First-principles data

Cs5InTe4 (I222) was studied in r²SCAN+rVV10, where its volume per atom equals 54.3 Å³/atom. Within GGA-PBEsol, Ti17CrO3 (R3m) is found to have a volume per atom of 14.6 Å³/atom. MgPdC (P-3) was studied in r²SCAN, where its volume per atom equals 13.6 Å³/atom. a (100)-oriented Mn3Co2Si surface (Fd-3m) was studied in r²SCAN, where its γ_surf equals 2.21 J/m². ZrCo4Rh5 (P4/m) was studied in r²SCAN, where its bulk modulus B0 equals 210 GPa. Within r²SCAN+rVV10, RhAu3Sb2 (Pm) is found to have a total magnetic moment per atom of 0.00 Bohr magnetons per atom. KFe(HAsO4)(H2AsO4)2·H2O (Pc) was studied in r²SCAN+U+rVV10, where its formation energy per atom equals -1.39 eV per atom. Within r²SCAN, LaPd2O4 (I4_1/a) is found to have a calculated bandgap energy of 0.00 eV. Li24Zr6O19(O2)5 (Cm) (start: r²SCAN) was studied in G0W0@r²SCAN, where its minimum direct gap from r²SCAN-based G₀W₀ equals 5.92 eV and its energy difference between the lowest direct and fundamental quasiparticle gaps (G₀W₀, r²SCAN starting point) equals 0.26 eV. Within r²SCAN+U, AgFe2OF5 (Pmma) is found to have a net magnetic moment per magnetic atom with unconstrained spin directions of 0.00 μB. a (110)-oriented TeSe2 surface (C2) was studied in r²SCAN+rVV10, where its γ_surf equals 0.26 J/m². HfSn3 (Pmma) was studied in r²SCAN, where its formation energy per atom equals -0.10 eV per atom. InTaF3 (P-3) was studied in r²SCAN (remark: the magnetic order is undecided), where its total magnetic moment per atom equals 0.04 Bohr magnetons per atom. Within r²SCAN, Sc2Ir5Si2B (P4/mbm) is found to have a formation energy per atom of -0.67 eV per atom. BiTaCl8 (C2/c) was studied in rev-vdW-DF2, where its calculated bandgap energy equals 2.20 eV. AgHgSiF7 (I2_12_12_1) was studied in HSE, where its calculated bandgap energy equals 3.31 eV. Mn2Sc2S5 (C2/m) was studied in r²SCAN+rVV10, where its density ρ equals 3.43 g cm⁻³, its E_compound − E_competing phases equals 39 meV per atom and its cohesion energy equals 5.11 eV per atom. Zn3O2 (R-3m) was studied in r²SCAN, where its total magnetic moment per atom equals 0.00 Bohr magnetons per atom. a (21-31)-oriented Cr2Zn surface (P-3m1) was studied in r²SCAN, where its γ_surf equals 1.70 J/m². Within r²SCAN, Al5C4 (R3m) (no spin) is found to have a density ρ of 2.89 g cm⁻³, a cohesion energy of 5.44 eV per atom and a total density of states (TDOS) at EF of 0.327 per eV per atom. VCoAl2 (P4/mmm) was studied in r²SCAN, where its density ρ equals 5.35 g cm⁻³, its cohesion energy equals 4.54 eV per atom and its total density of states (TDOS) at EF equals 0.39 per eV per atom. Mg3CoFeS5 (P1) was studied in r²SCAN, where its rigidity modulus equals 23 GPa and its elastic modulus equals 61 GPa. Within r²SCAN, NiZrWN4 (Pnma) is found to have a density ρ of 7.75 g cm⁻³ and a cohesion energy of 6.10 eV per atom. Within r²SCAN, BaPF (P222_1) is found to have a total magnetic moment per atom of 0.00 Bohr magnetons per atom.